{"compound": "MgRh2Zn3Si2", "space_group": "P3m1", "method": "PBEsol", "atomic volume [Å³ per atom]": 15}
{"compound": "NbLuSe4", "space_group": "C2/c", "method": "SevenNet-0 (machine-learned potential)", "ΔEf [eV atom⁻¹]": -1.0}
{"compound": "GaNi2Mo", "space_group": "P4/mmm", "method": "MS2", "atomic volume [Å³ per atom]": 12}
{"compound": "MnLa2BaS5", "space_group": "I4/mcm", "system": "antiferromagnetic order between adjacent (101) planes", "method": "PBE0", "magnetic moment per atom [Bohr magnetons per atom]": 0.0}
{"compound": "WC", "space_group": "P4/nmm", "observed": "WC (hexagonal, P-6m2): density 15.5 g/cm³", "method": "r2SCAN", "density [g cm⁻³]": 15.53, "mean nearest-neighbour (NN) spacing [Å]": 2.170, "unit-cell edge length a [Å]": 3.044, "c-axis length [Å]": 4.521, "C-site bond length averaged over the 14 nearest neighbours [Å]": 2.654}
{"compound": "C40 CrSi2", "space_group": "P6222", "system": "+1.5% biaxial strain in the (0001) plane", "observed": "unstrained CrSi2 (C40, P6222): density 4910 kg/m³; unstrained CrSi2 (γ hP9, P6222): a = 4.42 Å", "method": "HSE06", "unit-cell edge length a [Å]": 4.412, "c-axis length [Å]": 6.231, "density [g cm⁻³]": 5.130, "mean nearest-neighbour (NN) spacing [Å]": 2.435, "shortest Cr–neighbor distance in the first coordination shell [Å]": 2.437, "maximum distance from Cr to its first-shell neighbors [Å]": 2.552}
{"compound": "ZrPd2In5", "space_group": "I4/mmm", "method": "PET-OMat-S (machine-learned potential)", "atomic volume [Å³ per atom]": 21}
{"compound": "C10H8Cl2AgI2N2", "space_group": "P-1", "system": "under biaxial strain of -1.2% in the (001) plane", "method": "r2SCAN+D3(BJ)", "calculated E_gap [eV]": 0.0}
{"compound": "Na2FeO4", "space_group": "Cmcm", "method": "PBE0", "magnetic moment per atom [Bohr magnetons per atom]": 0.3}
{"compound": "SnCoCuTe4", "space_group": "Imma", "method": "r2SCAN+rVV10", "ΔEf [eV atom⁻¹]": -0.1}
{"compound": "AuYOS", "space_group": "Cmme", "system": "under biaxial strain of +2% in the (001) plane, other dimensions fixed", "method": "r2SCAN", "strain energy per atom [meV atom⁻¹]": 9.208, "mean in-plane stress σ∥ (positive = tensile) [GPa]": 4.158}
{"compound": "Sc2IrCoGa4", "space_group": "Amm2", "system": "+2% biaxial strain in the (001) plane", "method": "r2SCAN", "maximum distance from Ir to its first-shell neighbors [Å]": 2.893, "out-of-plane strain ε⊥ for the (001) orientation [%]": -1.647}
{"compound": "RuLuCa2O6", "space_group": "C2/m", "method": "PBEsol+DMFT", "max. long-lived d moment (PM state) [Bohr magnetons]": 2.385, "max. instantaneous d moment [Bohr magnetons]": 2.692}
{"compound": "RhIrSi2", "space_group": "P21/m", "system": "under biaxial strain of +1% in the (010) plane", "method": "PBEsol", "calculated E_gap [eV]": 0.0}
{"compound": "Sr3Ge2O7", "space_group": "I4/mmm", "method": "PBEsol", "atomic volume [Å³ per atom]": 12}
{"compound": "Ti2LaBaO6", "space_group": "P4/mmm", "system": "under 20 GPa", "method": "PBEsol+DMFT", "calculated E_gap [eV]": 0.0}